Calculated properties

rev-vdW-DF2 predicts that Al/Ir-terminated IrAl(110) with one Al atom 4.4 Å below the surface replaced by Mo (remark: this method missed its lab check on pure metals) has a Mo-for-Al substitution energy vs. solid molybdenum and aluminum of 3.41 eV. BEEF-vdW on rescaled rev-vdW-DF2 geometries predicts that Zn-substituted CoAl(110) (one Al replaced in the terminating Al/Co plane) (remark: the same calculation in rev-vdW-DF2 missed its lab check on pure metals) has a Zn-for-Al substitution energy vs. solid zinc and aluminum of 0.89 eV and an impurity segregation energy, E(this site) − E(same site type 4.1 Å deep) of -0.35 eV. r2SCAN+rVV10 on rescaled rev-vdW-DF2 geometries predicts that Mo in place of one W atom 1.2 Å below the Si-terminated tetragonal WSi2(112) surface (remark: the same calculation in rev-vdW-DF2 missed its lab check on pure metals) has a Mo-for-W substitution energy vs. solid molybdenum and tungsten of -0.54 eV and an impurity segregation energy, E(this site) − E(same site type 5.1 Å deep) of -0.01 eV. r2SCAN+rVV10 on rescaled rev-vdW-DF2 geometries predicts that Br substituting for one Mo atom at a depth of 2.5 Å in Mo(111) (remark: the same calculation in rev-vdW-DF2 missed its lab check on pure metals) has a substitution energy of Br for Mo (Br referenced to gas-phase HBr minus ½ H₂, Mo to solid Mo) of 4.57 eV and an impurity segregation energy, E(this site) − E(same site type 5.2 Å deep) of 0.27 eV. BEEF-vdW on rescaled rev-vdW-DF2 geometries predicts that N in place of one Ti atom in the top plane of the Si/Ti-terminated C54-TiSi2(131) surface (a < b < c setting, N relaxes off-site) (remark: the same calculation in rev-vdW-DF2 missed its lab check on pure metals; metastable, as the impurity lies lower away from the site) has a substitution energy E_sub with NH₃ gas minus 3/2 H₂ as the N reservoir and solid Ti as the Ti reservoir of 1.87 eV and an impurity segregation energy, E(this site) − E(same site type 4.6 Å deep) of -2.59 eV. rev-vdW-DF2 predicts that Si-terminated CoSi₂(111) with one Co atom 3.8 Å below the surface replaced by Ge (remark: this method missed its lab check on pure metals; the thin clean slab is slightly more stable with its upper planes slid) has a Ge-on-Co substitutional formation energy E_form with chemical potentials from the elemental solids (Co ferromagnetic) of 2.37 eV. rev-vdW-DF2 predicts that substitutional S at the Si site 4.9 Å below the Ni/Si-terminated NiSi(111) surface (shortest axis b, longest axis c) (remark: this method missed its lab check on pure metals) has a formation energy of substitutional S on the Si site relative to H₂S(g) − H₂(g) and Si(s) of 0.82 eV. rev-vdW-DF2 predicts that As in place of one Mo atom 5.0 Å below the Si-terminated tetragonal MoSi2(112) surface (remark: this method missed its lab check on pure metals) has a substitution energy E_sub with AsH₃ gas minus 3/2 H₂ as the As reservoir and solid Mo as the Mo reservoir of 3.86 eV. PBEsol on r2SCAN geometries predicts that Al_Ni in a-Ni₆₀Nb₄₀ (site-averaged) (remark: not checked against measurements; a learned potential made the glass; only 2 sites gave a value) has a substitutional formation energy referenced to bulk Al and bulk Ni of -0.08 eV. r2SCAN+rVV10 on rescaled rev-vdW-DF2 geometries gives C in place of one Si atom 0.4 Å below the Si-terminated ZrSi2(021) surface (axes c < a < b, C relaxes off the site) (remark: the same calculation in rev-vdW-DF2 missed its lab check on pure metals; metastable, as the impurity lies lower away from the site) a ΔE for host + CH₄(g) → host with C in place of one Si + 2 H₂(g) + Si(s) of 3.44 eV and an impurity segregation energy, E(this site) − E(same site type 5.3 Å deep) of -1.09 eV. BEEF-vdW on rescaled rev-vdW-DF2 geometries predicts that Ru in place of one Si atom 3.1 Å below the Si-terminated PtSi(011) surface (axes b < a < c) (remark: the same calculation in rev-vdW-DF2 missed its lab check on pure metals) has a Ru-for-Si substitution energy vs. solid ruthenium and silicon of 2.10 eV and an impurity segregation energy, E(this site) − E(same site type 5.1 Å deep) of -0.21 eV. BEEF-vdW on rescaled rev-vdW-DF2 geometries gives substitutional H at the Sc site 4.9 Å below the Al/Sc-terminated Al₃Sc(111) surface (H sits at the side of the vacancy, whose formation is included) (remark: the same calculation in rev-vdW-DF2 missed its lab check on pure metals) a substitution energy (H taken from gaseous ½ H2, Sc returned to solid Sc) of 3.09 eV. RPBE on rescaled rev-vdW-DF2 geometries predicts that a substitutional Ti atom in the top layer of Al(111) (remark: the same calculation in rev-vdW-DF2 missed its lab check on pure metals) has a Ti-for-Al substitution energy vs. solid titanium and aluminum of -0.66 eV and an impurity segregation energy, E(this site) − E(same site type 4.7 Å deep) of 0.54 eV. RPBE on rescaled rev-vdW-DF2 geometries gives Si-terminated IrSi(011) with one Ir atom 3.5 Å below the surface replaced by Pt (shortest axis b, longest axis c) (remark: the same calculation in rev-vdW-DF2 missed its lab check on pure metals) a Pt-for-Ir substitution energy vs. solid platinum and iridium of -0.28 eV. BEEF-vdW on rescaled rev-vdW-DF2 geometries gives Cu substituting for one Rh atom at a depth of 4.0 Å in Rh(110) (remark: the same calculation in rev-vdW-DF2 missed its lab check on pure metals) a Cu-for-Rh substitution energy vs. solid copper and rhodium of 0.24 eV and an impurity segregation energy, E(this site) − E(same site type 5.2 Å deep) of 0.00 eV. BEEF-vdW on rescaled rev-vdW-DF2 geometries predicts that Ta substituting for one W atom at a depth of 2.2 Å in W(110) (remark: the same calculation in rev-vdW-DF2 missed its lab check on pure metals) has a Ta-for-W substitution energy vs. solid tantalum and tungsten of -0.46 eV and an impurity segregation energy, E(this site) − E(same site type 4.4 Å deep) of 0.02 eV. r2SCAN+rVV10 on rescaled rev-vdW-DF2 geometries predicts that substitutional O at the Ni site 0.2 Å below the Al/Ni-terminated NiAl(110) surface (optimized geometry has O off its nominal site) (remark: the same calculation in rev-vdW-DF2 missed its lab check on pure metals; metastable, as the impurity lies lower away from the site) has a substitutional incorporation energy of O from H₂O gas, with H₂ released and the displaced Ni placed in ferromagnetic solid Ni of 0.20 eV and an impurity segregation energy, E(this site) − E(same site type 4.2 Å deep) of -1.06 eV. PBEsol on r2SCAN geometries predicts that Ta_Ti in a-Ti₄₂Si₈N₅₀ (site-averaged) (remark: not checked against measurements; a learned potential made the glass) has a substitutional formation energy referenced to bulk Ta and bulk Ti of 1.11 eV. RPBE on rescaled rev-vdW-DF2 geometries gives Hf in place of one Si atom in the top plane of the Ru/Si-terminated CsCl-type RuSi(110) surface (remark: the same calculation in rev-vdW-DF2 missed its lab check on pure metals) a Hf-for-Si substitution energy vs. solid hafnium and silicon of -0.58 eV and an impurity segregation energy, E(this site) − E(same site type 4.2 Å deep) of -0.30 eV. rev-vdW-DF2 predicts that substitutional W at the Rh site 4.3 Å below the Al/Rh-terminated RhAl(110) surface (remark: this method missed its lab check on pure metals) has a W-for-Rh substitution energy vs. solid tungsten and rhodium of 3.47 eV. RPBE on rescaled rev-vdW-DF2 geometries gives W in place of one Ru atom 2.1 Å below the Ru(0001) surface (remark: the same calculation in rev-vdW-DF2 missed its lab check on pure metals) a W-for-Ru substitution energy vs. solid tungsten and ruthenium of -0.62 eV and an impurity segregation energy, E(this site) − E(same site type 4.2 Å deep) of -0.43 eV. rev-vdW-DF2 gives Co/Si-terminated CoSi(100) with one Co atom 3.0 Å below the surface replaced by N (optimized geometry has N off its nominal site) (remark: this method missed its lab check on pure metals; the clean slab may be magnetic) a N-for-Co substitutional energy with μ(N) = E(NH₃, gas) − (3/2)E(H₂, gas) and μ(Co) = E(FM bulk Co) per atom of 3.39 eV. rev-vdW-DF2 gives Sb substituting for one Ti atom at a depth of 4.5 Å in Ti(0001) (remark: this method missed its lab check on pure metals; magnetic, but relaxed without spin) a substitution energy E_sub with SbH₃ gas minus 3/2 H₂ as the Sb reservoir and solid Ti as the Ti reservoir of -2.83 eV. r2SCAN+rVV10 on rescaled rev-vdW-DF2 geometries gives O substituting for one Pd atom at a depth of 3.9 Å in Pd(100) (optimized geometry has O off its nominal site) (remark: the same calculation in rev-vdW-DF2 missed its lab check on pure metals) a formation energy of substitutional O on the Pd site relative to H₂O(g) − H₂(g) and Pd(s) of 3.31 eV.